First-principles data

Task: estimate the r2SCAN+rVV10 result for the reaction Mo(cht)(CO)3 → C10H7MoO3* + H* (by C-H scission; Mo(cht)(CO)3 = tricarbonyl(cycloheptatriene)molybdenum) at a full inhibitor layer of aniline (bound by aniline → C6H6N* + ½ H2; 2.0 per nm²), less one molecule per cell, on clean W(110) surface (1.48 nm² cell) (remark: not checked against measurements).
Answer: transition-state energy relative to the separated reactants -5.69 eV, activation energy Ea referenced to the adsorbed state 0.24 eV, ETS(inhibited) − ETS(uninhibited), each at its best site 0.42 eV and ΔEr for forming the adsorbed products from the non-interacting reactants -6.73 eV

Q: What does rev-vdW-DF2//r2SCAN+rVV10 give for the reaction [C2H3O2]* + Ru(acac)2(CO)2 → [C2H3O2]Ru(acac)2(CO)* + CO (Ru(acac)2(CO)2 = bis(acetylacetonato)dicarbonylruthenium) at a full inhibitor layer of acetic acid (bound by AcOH + OH* → C2H3O2* + H2O; 3.4 per nm²) on amorphous SiO2 with 4.1×10¹⁴ OH/cm² (1.45 nm² cell) (remark: not checked against measurements; an unconfirmed saddle; one patch of a glass that a learned potential made; the slab has a lower form)?
A: The transition-state energy relative to the separated reactants is 1.44 eV.

Task: estimate the r2SCAN+rVV10 result for the reaction Hf(NMe2)4 → Hf(NMe2)3* + NMe2* (Hf(NMe2)4 = tetrakis(dimethylamido)hafnium) at a full inhibitor layer of 1-hexyne (bound by BuCCH → C6H9* + ½ H2; 6.3 per nm²) on clean Ru(0001) surface (1.57 nm² cell) (remark: not checked against measurements; a structure isn't fully relaxed; a surface atom is drawn up, over an unknown barrier; from a constrained structure, not a true saddle).
Answer: transition-state energy relative to the separated reactants 7.81 eV, activation energy Ea referenced to the adsorbed state 8.46 eV and ETS(inhibited) − ETS(uninhibited), each at its best site 11.01 eV

Q: What does rev-vdW-DF2//r2SCAN+rVV10 give for the reaction O-H* + MoO2Cl2 → O-MoO2Cl* + HCl at a full inhibitor layer of methanethiol (bound by MeSH + OH* → CH3S* + H2O; 4.5 per nm²), less one molecule per cell, on amorphous Al2O3 with 7.2×10¹⁴ OH/cm² (1.11 nm² cell) (remark: not checked against measurements; an unconfirmed saddle; one patch of a glass that a learned potential made; the slab has a lower form)?
A: The transition-state energy relative to the separated reactants is 0.14 eV and the activation energy Ea referenced to the adsorbed state is 1.34 eV.

Task: estimate the HSE06-D3(BJ)//r2SCAN+rVV10 result for the reaction [C5HF6O2]* + HfCp(NMe2)3 → NMe2* + [C5HF6O2]Hf(C5H5)(NMe2)2 (HfCp(NMe2)3 = (cyclopentadienyl)tris(dimethylamido)hafnium) at a full inhibitor layer of hexafluoroacetylacetone (enol) (bound by Hhfac + NH2* → C5HO2F6* + NH3; 1.7 per nm²) on amorphous Si3N4, surface groups: 4.3 NH2/nm² + 4.3 NH/nm² (1.16 nm² cell) (remark: not checked against measurements; a higher saddle may lie on the way; its edge-sharing tetrahedra may be unusually reactive; one patch of a glass that a learned potential made; the slab has a lower form).
Answer: transition-state energy relative to the separated reactants 2.77 eV and activation energy Ea referenced to the adsorbed state 3.37 eV

Task: estimate the ωB97M-V//r2SCAN+rVV10 result for the reaction O-[C4H12NSi]* + Ru(EtCp)2 → O-Ru(EtCp)* + [C4H12NSi]EtCp (Ru(EtCp)2 = bis(ethylcyclopentadienyl)ruthenium) at a full inhibitor layer of bis(dimethylamino)dimethylsilane (bound by SiMe2(NMe2)2 + H* → SiC4H12N* + C2H7N; 3.1 per nm²), less one molecule per cell, on amorphous Ta2O5 with 4.7 OH per nm² (1.27 nm² cell) (remark: not checked against measurements; from a constrained structure, not a true saddle; one patch of a glass that a learned potential made; the slab has a lower form).
Answer: transition-state energy relative to the separated reactants 4.31 eV and activation energy Ea referenced to the adsorbed state 5.16 eV

Task: estimate the r2SCAN+rVV10 result for the reaction Hf(NMe2)4 → HfC8H24N4(H)* (in which the surface's O-H bond parts, with what it took from the surface in brackets; Hf(NMe2)4 = tetrakis(dimethylamido)hafnium) at a full inhibitor layer of 2,2,6,6-tetramethyl-3,5-heptanedione (enol) (bound by Hthd + OH* → C11H19O2* + H2O; 1.7 per nm²) on amorphous HfO2 with 6.7×10¹⁴ OH/cm² (1.19 nm² cell) (remark: not checked against measurements; one patch of a glass that a learned potential made).
Answer: transition-state energy relative to the separated reactants 0.94 eV, activation energy Ea referenced to the adsorbed state 1.59 eV, ETS(inhibited) − ETS(uninhibited), each at its best site 3.39 eV and ΔEr for forming the adsorbed products from the non-interacting reactants -0.58 eV

Q: What does r2SCAN+rVV10 give for the reaction RuCp2 → C10H9Ru* + H* (by C-H scission, on the surface's metal atoms; RuCp2 = bis(cyclopentadienyl)ruthenium) at a full inhibitor layer of butylphosphonic acid (bound by BuPO3H2 → PC4H10O3* + ½ H2; 5.6 per nm²), less one molecule per cell, on bare TiN(100) surface (1.78 nm² cell) (remark: not checked against measurements; from a constrained structure, not a true saddle)?
A: The transition-state energy relative to the separated reactants is 4.77 eV, the activation energy Ea referenced to the adsorbed state is 5.39 eV and the ETS(inhibited) − ETS(uninhibited), each at its best site is 4.03 eV.